Simulation summary

## gaseous WF(NH2), name: amidofluorotungsten
ωB97M-V//ωB97X-D3(BJ) results
weight of W-centered 6s orbitals in the relaxed anion's excess-electron orbital: 67 %
weight of W-centered 5d orbitals in the relaxed anion's excess-electron orbital: 26 %
added-electron orbital character not attributable to occupied free-atom shells (geometry-optimized anion): 6 %
RMS orbital radius of the additional electron in the relaxed negative ion: 2.2 Å